{"formula": "Mg1 Te3 Zn2", "sg": "Cc, #9", "case": "Sb atom occupying a Mg lattice site (Sb(Mg))", "xc": "the study of a defect in HSE06 (with r2SCAN+rVV10's lattice and size correction)", "depth of the defect donor level from the conduction band edge (HSE06 hybrid functional) [eV]": 1.03, "HSE06 defect acceptor level above the VBM [eV]": 1.80, "deepest defect level from the nearest band edge (HSE06) [eV]": 1.03}
{"formula": "Pd2 Se3", "sg": "R3̄m, #166", "xc": "r2SCAN+rVV10", "modulus of rigidity [GPa]": 28, "Young's modulus [GPa]": 74}